Computed values

When amorphous Ge39Si17Se44 is calculated with r²SCAN+rVV10 (remark: a learned potential made the glass; this method failed its lab check; its conductivities tend to be low), the κ at 300 K in the Allen-Feldman model is 0.203 W/mK and the thermal diffusivity (300 K) is 0.140 mm²/s. When glassy SiO2–Y2O3 (76.5 mol% SiO2, 23.5 mol% Y2O3) is calculated with r²SCAN+rVV10 (remark: a learned potential made the glass; this method failed its lab check; its conductivities tend to be low), the κ at 300 K in the Allen-Feldman model is 0.736 W/mK and the thermal diffusivity (300 K) is 0.362 mm²/s. When glassy SiO2-GeO2 (molar ratio 94:6) is calculated with r²SCAN+rVV10 (remark: a learned potential made the glass; the cells have voids; this method failed its lab check; its conductivities tend to be low), the κ at 300 K in the Allen-Feldman model is 0.898 W/mK and the thermal diffusivity (300 K) is 0.557 mm²/s. When glassy Al0.43Si0.38Zr0.1B0.09O1.35N0.26 is calculated with r²SCAN+rVV10 (remark: a learned potential made the glass; this method failed its lab check; its conductivities tend to be low), the κ at 300 K in the Allen-Feldman model is 1.01 W/mK and the thermal diffusivity (300 K) is 0.477 mm²/s. We ran r²SCAN+rVV10 on glassy Si0.56Zr0.24Al0.2O0.76N0.76 (remark: a learned potential made the glass; this method failed its lab check; its conductivities tend to be low) and found that its κ at 300 K in the Allen-Feldman model is 1.01 W/mK and its thermal diffusivity (300 K) is 0.465 mm²/s. We ran r²SCAN+rVV10 on glassy C0.8H0.2 (density 2.340 g/cm³) (remark: a learned potential made the glass; this method failed its lab check; its conductivities tend to be low) and found that its κ at 300 K in the Allen-Feldman model is 1.60 W/mK and its thermal diffusivity (300 K) is 0.847 mm²/s. When glassy ZnO–In2O3–MgO (61.1 mol% ZnO, 19.8 mol% In2O3, 19.2 mol% MgO) is calculated with r²SCAN+rVV10 (remark: a learned potential made the glass; this method failed its lab check; its conductivities tend to be low), the κ at 300 K in the Allen-Feldman model is 0.764 W/mK and the thermal diffusivity (300 K) is 0.294 mm²/s. When glassy B35H28Si37 (density 2.081 g/cm³) is calculated with r²SCAN+rVV10 (remark: a learned potential made the glass; this method failed its lab check; its conductivities tend to be low), the κ at 300 K in the Allen-Feldman model is 0.525 W/mK and the thermal diffusivity (300 K) is 0.272 mm²/s.